| compound | space group | theory | remark | result |
|---|---|---|---|---|
| silver cobalt fluoride (AgCoF$_6$) | P$\bar{1}$ | r²SCAN | - | energy above competing phases -17 meV/atom |
| Zr4AlN2 | Cmcm | r²SCAN | - | energy above competing phases 78 meV/atom |
| Na3Cu2FeO6 | C2/m | r²SCAN+U | - | energy above competing phases 31 meV/atom |
| Ag2CdSiTe2Se2 | C2 | r²SCAN+rVV10 | with spin-orbit coupling | energy above competing phases 61 meV/atom |
| strontium copper antimonide (SrCu$_2$Sb$_2$) | P4/nmm | r²SCAN+rVV10 | - | energy above competing phases -10 meV/atom; states at Fermi level 0.28 per eV per atom |
| Sc-Os-Sn compound Sc$_2$OsSn | P4/mmm | r²SCAN | with spin-orbit coupling | energy above competing phases 60 meV/atom |
| AgCdInPo$_3$ | Cm | r²SCAN+rVV10 | with spin-orbit coupling | energy above competing phases 62 meV/atom |
| Bi$_2$Ga$_4$GeTe | I$\bar{4}$2m | r²SCAN+rVV10 | with spin-orbit coupling | energy above competing phases 37 meV/atom |
| Hf-Bi compound Hf$_5$Bi$_4$ | P6$_3$/mcm | r²SCAN+rVV10 | with spin-orbit coupling | energy above competing phases 139 meV/atom |
| calcium bismuth oxide (CaBi$_4$O$_9$) | P2/c | HSE | with spin-orbit coupling | energy above competing phases 58 meV/atom |
| HgBiSb | R3m | r²SCAN+rVV10 | with spin-orbit coupling | energy above competing phases 95 meV/atom |
| cesium vanadium iodide (CsV$_2$I$_6$) | P$\bar{3}$1m | r²SCAN | with spin-orbit coupling | energy above competing phases 33 meV/atom |
| manganese iron gallium oxide (MnFeGaO$_4$) | Imma | r²SCAN+U | - | energy above competing phases 47 meV/atom |
| TaV2C | Cmcm | r²SCAN | with spin-orbit coupling | energy above competing phases 61 meV/atom |
| Ba-Ir compound Ba$_3$Ir | P6$_3$/mcm | r²SCAN | with spin-orbit coupling | energy above competing phases 40 meV/atom |
| platinum bismuth sulfide (Pt$_3$Bi$_2$S$_2$) | I2$_1$3 | r²SCAN+rVV10 | with spin-orbit coupling | energy above competing phases 69 meV/atom |
| CaV3O8 | P21/m | r²SCAN+U | - | energy above competing phases 18 meV/atom |
| SrAuO2 | C2/m | PBE0 | with spin-orbit coupling | energy above competing phases 52 meV/atom |
| Ga8BiAs7 | F-43m | r²SCAN+rVV10 | with spin-orbit coupling | energy above competing phases 41 meV/atom |
| BiFNb$_2$O$_6$ | Imma | r²SCAN | with spin-orbit coupling | energy above competing phases 97 meV/atom |
| indium hafnium sulfide (In$_2$HfS$_3$) | P2$_1$/m | r²SCAN | with spin-orbit coupling | energy above competing phases 32 meV/atom |
| scandium hafnium silicide (ScHf$_5$Si$_4$) | Amm2 | r²SCAN | with spin-orbit coupling | energy above competing phases 31 meV/atom |
| CsNdZnTe3 | Cmcm | r²SCAN+rVV10 | - | energy above competing phases -7 meV/atom |
| Sr2SnBi2 | Cmc21 | r²SCAN+rVV10 | with spin-orbit coupling | energy above competing phases 62 meV/atom |
| silver mercury fluoride (AgHgF$_6$) | P$\bar{1}$ | r²SCAN | with spin-orbit coupling | energy above competing phases 38 meV/atom |
| BiLiO$_4$Si | Pnma | HSE | with spin-orbit coupling | energy above competing phases 52 meV/atom |
| Cl$_5$Cs$_2$IrO | Cmcm | r²SCAN | with spin-orbit coupling | energy above competing phases 51 meV/atom |
| sodium thallium sulfide (NaTlS$_3$) | Cm | r²SCAN+rVV10 | with spin-orbit coupling | energy above competing phases 62 meV/atom |
| Ag2HgSiTeS3 | Cm | r²SCAN+rVV10 | with spin-orbit coupling | energy above competing phases 72 meV/atom |
| Mn-Ga compound Mn$_5$Ga | Cmmm | r²SCAN | - | energy above competing phases 14 meV/atom; states at Fermi level 0.60 per eV per atom |
| hafnium zirconium nitride (HfZrN$_2$) | R$\bar{3}$m | r²SCAN | with spin-orbit coupling | energy above competing phases 51 meV/atom |
| lead zirconium titanium oxide (Pb$_5$Zr$_2$Ti$_3$O$_{15}$) | Pmm2 | r²SCAN | with spin-orbit coupling | energy above competing phases 34 meV/atom |